Simulation summary

We ran MS1 on a neutral lithium interstitial defect (Li_{i}) in trigonal RbKPb2As2 [P3m1, No. 156] (24-atom cell, chemical potentials of the pure elements) (remark: doubtful) and found that its defect formation energy is 0.12 eV.

We ran r²SCAN+SOC on a neutral boron-site vacancy (V_{B}) in orthorhombic SrIr2B2 [Fddd, No. 70] (30-atom cell, chemical potentials of the pure elements) (remark: doubtful: it includes the strain energy of another functional's geometry) and found that its defect formation energy is 2.63 eV.

When a neutral fluorine self-interstitial (F_{i}) in tetragonal Rb2CrF5 [P4/mmm, No. 123] (32-atom cell, chemical potentials of the pure elements) is calculated with WC (remark: doubtful: it includes the strain energy of another functional's geometry), the defect formation energy is -1.39 eV.

We ran PET-OMat-S (machine-learned potential) on a neutral nickel-on-tin antisite (Ni_{Sn}) (6-fold site) in monoclinic CuNi3Sn2Sb [Cm, No. 8] (35-atom cell, chemical potentials of the pure elements) and found that its defect formation energy is 1.54 eV.

When a neutral carbon interstitial defect (C_{i}) in tetragonal Ca2La2Ru [P4/mmm, No. 123] (30-atom cell, chemical potentials of the pure elements) is calculated with r²SCAN+SOC (remark: doubtful: it includes the strain energy of another functional's geometry), the defect formation energy is -0.48 eV.

When a neutral cadmium-site vacancy (V_{Cd}) in tetragonal Cd2HgZnSe4 [P-4m2, No. 115] (32-atom cell, chemical potentials of the pure elements) is calculated with r2SCAN meta-GGA, the defect formation energy is 3.46 eV.

When a neutral gallium-on-arsenic antisite (Ga_{As}) (site 1 of 2) in rhombohedral Ga3As2Sb [R3, No. 146] (24-atom cell, chemical potentials of the pure elements) is calculated with r2SCAN meta-GGA, the defect formation energy is 1.94 eV.

When a neutral indium-site vacancy (V_{In}) (site 4 of 6) in triclinic In6GaSb7 [P1, No. 1] (28-atom cell, chemical potentials of the pure elements) is calculated with r²SCAN+SOC (remark: doubtful: it includes the strain energy of another functional's geometry), the defect formation energy is 2.70 eV.